Simulation summary

SrGeRuO6 (space group P-31c) by DFT (r2SCAN) → me* 13.00 m_e
BaCoRuO6 (space group P312, no. 149) by r2SCAN+U → atomic volume 13.9 Å³ per atom